Calculated properties

Calculations on gaseous As(CF3)2⁻ (singlet, anion of: bis(trifluoromethyl)arsenic) with ωB97X-D3(BJ) yield an energy of zero-point vibrations of 0.735 eV. Calculations on gaseous BH2(OEt)⁺ (doublet, cation of: ethoxyborane) with ωB97X-D3(BJ) yield an energy of zero-point vibrations of 2.342 eV. With ωB97X-D3(BJ), we obtain for gaseous Rh(CO)3(NO)⁺ (doublet, cation of: tricarbonyl(nitrosyl)rhodium) an energy of zero-point vibrations of 0.858 eV. Calculations on gaseous FeF3⁺ (quintet, cation of: iron trifluoride) with ωB97X-D3(BJ) yield an energy of zero-point vibrations of 0.193 eV. With ωB97X-D3(BJ), we obtain for gaseous RuH2(CO)⁻ (doublet, anion of: carbonyldihydridoruthenium) an energy of zero-point vibrations of 0.510 eV, an ω_min (harmonic) of 213 1/cm and a maximum harmonic wavenumber ν̃_max of 2060 1/cm. Calculations on gaseous MoCpBr (name: bromo(cyclopentadienyl)molybdenum) with ωB97X-D3(BJ) yield an energy of zero-point vibrations of 2.301 eV. With ωB97X-D3(BJ), we obtain for gaseous Sr(OH)⁺ (singlet, cation of: hydroxostrontium) an energy of zero-point vibrations of 0.344 eV. With ωB97X-D3(BJ), we obtain for gaseous Sc(SH)3⁻ (doublet, anion of: tris(sulfanyl)scandium) an energy of zero-point vibrations of 0.671 eV, an ω_min (harmonic) of 56 1/cm and a maximum harmonic wavenumber ν̃_max of 2727 1/cm.